{"formula": "bond cleavage in CH3CH2I* to yield CH3CHI* and H* on Ru(0001) with an acetylacetonate adlayer of 2.5 ligands nm⁻²", "case": "1.59 nm² cell, acac: acetylacetonate", "xc": "harmonic transition-state theory on RPBE//rev-vdW-DF2", "remark": "the barrier may be too high, as the path starts above the reactants' lowest state", "log10(k_rev/s⁻¹) at 300 °C, per site at unit coverages": 7.1, "log10 of the reactive uptake coefficient at 300 °C, excluding site blocking by the layer": -16.9}
{"formula": "gaseous GeF4(SMe2)", "case": "name: (dimethyl sulfide)tetrafluorogermanium", "xc": "binary-encounter-Bethe (BEB) theory on Hartree-Fock orbitals with an ωB97M-V threshold", "remark": "this method missed its lab check", "maximum total electron-impact ionization cross section [Å²]": 14.0}
{"formula": "parallel bilayer of GaSe-type InS on SnSe2 in AbC CaaC stacking", "case": "stacking sequence read from the bottom up, capital letters denote anions, lattice-matched by strain", "xc": "optB86b-vdW", "remark": "not checked against measurements", "electrostatic potential offset between vacuum plateaus (top minus bottom) [mV]": 10.3}
{"formula": "ZrSi2", "sg": "Cmcm", "case": "free-standing 1.91 nm thick (110) film, 32 atomic layers, both faces Si-terminated and cut 0.37 Å above the next Si layer, 300 K, current along [001], by projection on atomic spheres", "xc": "DFT (r2SCAN)", "G_layer/G_total (ballistic, layer 13 from the top, Si) [%]": 1.0, "G_layer/G_total (ballistic, layer 14 from the top, Si) [%]": 1.1, "G_layer/G_total (ballistic, layer 15 from the top, Si) [%]": 1.0, "G_layer/G_total (ballistic, layer 16 from the top, Zr) [%]": 5.5}